Simulation summary

crystal	space group	case	method	volume [Å³/atom]
Sr6Ca2N4Se	R3m	+0.8% biaxial strain in the (0001) plane	PBEsol	26.2